DFT results

Calculations on Rh2PtSn (space group R-3m, no. 166) with r²SCAN yield a modulus of rigidity of 76 GPa and a Young modulus of 206 GPa.
Calculations on CsC7Bi3 (space group Pc) with r²SCAN yield a modulus of rigidity of 30 GPa and a Young modulus of 74 GPa.
As measured, LaF3 (P-3c1) has a shear modulus of 46 GPa and a Young's modulus of 120 GPa. Calculations on lanthanum trifluoride (LaF3) (space group Pnma, no. 62) with r²SCAN yield a modulus of rigidity of 43 GPa and a Young modulus of 112 GPa.
Calculations on AgCrO4 (space group Pnma, no. 62) with r²SCAN+U yield a modulus of rigidity of 21 GPa and a Young modulus of 54 GPa.
Calculations on SrLa2O3S (space group R3m, no. 160) with r²SCAN yield a modulus of rigidity of 40 GPa and a Young modulus of 106 GPa.
With r²SCAN, we obtain for Ba39RuO40 (space group P4/m, no. 83) a modulus of rigidity of 34 GPa and a Young modulus of 89 GPa.
With r²SCAN+rVV10, we obtain for BiIn2O3F3 (space group P2/c, no. 13) a modulus of rigidity of 38 GPa and a Young modulus of 100 GPa.
With r²SCAN, we obtain for WTc2Si (space group Fm-3m) a modulus of rigidity of 125 GPa and a Young modulus of 329 GPa.
Calculations on Ge5O(AsO4)6 (space group P-31c, no. 163) with r²SCAN+rVV10 yield a modulus of rigidity of 36 GPa and a Young modulus of 93 GPa.
Calculations on PbZnF6 (space group R-3) with r²SCAN+rVV10 yield a modulus of rigidity of 25 GPa and a Young modulus of 61 GPa.
With r²SCAN, we obtain for MoRhB4 (space group Pmma, no. 51) a modulus of rigidity of 202 GPa and a Young modulus of 491 GPa.
With r²SCAN, we obtain for Ca2As2O7 (space group Pnma) a modulus of rigidity of 36 GPa and a Young modulus of 92 GPa.